First-principles data

Task: estimate the LDA result for the (100) surface plane of PuRu2Si2 in I4/mmm, no. 139 (6.1 Å thick film).
Answer: work function φ 4.5 eV

Q: What does HSE12s give for the (11-20) surface plane of NaBeP in P-6m2, no. 187 (20.1 Å thick film)?
A: The calculated lowest direct bandgap is 1.633 eV.

Task: estimate the r2SCAN+rVV10 result for V5Ga2Si in I4/mcm, no. 140.
Answer: enthalpy of formation -0.3 eV/atom

Q: What does r2SCAN give for Ti2SiMoC4 in P3m1, no. 156?
A: The D(E) averaged from about 0.4 eV below to about 0.4 eV above E_F is 0.280 states/eV per atom.

Q: What does r2SCAN give for SrRu2GeAs in I4mm, no. 107?
A: The a is 4.252 Å and the c lattice constant is 10.63 Å.

Q: What does LDA give for bromine incorporated on the iodine sublattice (Br_I) in a sheet of AcPtI (with 25% bromine) (remark: doubtful)?
A: The conduction band minimum below the vacuum level is 4.0 eV.

Task: estimate the PET-OMAD-S+D3(BJ) (machine-learned potential) result for strontium nickelate in P63mc, no. 186 (remark: without LO-TO splitting).
Answer: highest optical phonon frequency at Γ 679 cm-1

Task: estimate the PBEsol result for IrNi5 in P-62m, no. 189.
Answer: calculated band gap 0.0 eV

Q: What does PBEsol give for the (11-20) surface plane of Co3Ag3Cu in R3m, no. 160 (4.0 Å thick film)?
A: The ⟨d_NN⟩ is 2.452 Å, the slab thickness d between the centres of the outermost atoms is 2.882 Å and the shortest nearest-neighbor distance is 2.095 Å.

Q: What does PET-OMat-S (machine-learned potential) give for Mo3Ge2Si4 in I4/mmm, no. 139?
A: The bulk modulus K is 185 GPa.

Task: estimate the PBEsol result for the (10-10) surface plane of La3NiIn3Ge2 in P-62m, no. 189 (6.5 Å thick film).
Answer: D(E) averaged from about 0.2 eV below to about 0.2 eV above E_F 0.563 states/eV per atom

Q: What does r2SCAN give for the neutral magnesium vacancy (V_Mg) (site 2 of 2) in Mg4Ta3TiN8 in R-3m, no. 166 (supercell size: 32 atoms)?
A: The average outward displacement of the defect's nearest neighbors is 0.094 Å and the maximum host-atom displacement is 0.105 Å.

Task: estimate the r2SCAN+D3(BJ) result for bismuth incorporated on the tellurium sublattice (Bi_Te) (next to 3 Ga) in a sheet of In2Ga4Te3S3 (sublattice concentration 1/9) (remark: doubtful).
Answer: substitution energy E_sub 1.5 eV

Task: estimate the HSE06 result for Mn substituting for Fe in TaRuFeAl in F-43m (1 in 8) (remark: doubtful).
Answer: calculated max. energy gap near E_F 1.018 eV, net magnetic moment of the simulation cell (spin only) 0.250 μ_B and largest on-site spin moment 0.023 μ_B

Task: estimate the LDA result for the (100) surface plane of CdHgS2 in Pna21, no. 33 (14.3 Å thick film).
Answer: calculated lowest direct bandgap 0.695 eV

Task: estimate the PBEsol result for Ag4C4N4TeS3 in Pm, no. 6.
Answer: enthalpy of formation 0.3 eV/atom

Task: estimate the MACE-MPA-0 (machine-learned potential) result for B4CO4 in I-4, no. 82.
Answer: cell volume per atom 7 Å³/atom

Q: What does PET-OMat-S (machine-learned potential) give for Ti5Ru7 in P-3m1, no. 164?
A: The enthalpy of formation is -0.3 eV/atom.

Q: What does PBEsol give for the (11-20) surface plane of YTlGeBr6 in P312, no. 149 (10.8 Å thick film)?
A: The ionization potential (IP) is 6.4 eV.

Q: What does HSE06 give for the neutral copper vacancy (V_Cu) in LiLa2CuO2S2 in P-4m2, no. 115 (32-atom host supercell, chemical potentials taken from the elemental phases) (remark: doubtful: it includes the strain energy of another functional's geometry)?
A: The E_form is 1.8 eV.

Task: estimate the PBEsol result for the neutral gallium vacancy (V_Ga) (site 1 of 2) in InGa2Al2P5 in Cm, no. 8 (30-atom host supercell, chemical potentials taken from the elemental phases).
Answer: E_form 4.6 eV

Task: estimate the r2SCAN+SOC result for antimony incorporated on the zinc sublattice (Sb_Zn) in CdZnGeO4 in Imma, no. 74 (sublattice concentration 1/4).
Answer: calculated max. energy gap near E_F 1.128 eV and calculated occupied-unoccupied gap 0.000 eV

Q: What does PBEsol give for the (100) surface plane of MgAuZn2 in I4/mmm, no. 139 (4.0 Å thick film) (remark: doubtful)?
A: The work function φ is 3.8 eV.

Q: What does vdW-DF3-opt2 give for a sheet of In4Se3S (remark: doubtful)?
A: The conduction band minimum below the vacuum level is 4.8 eV.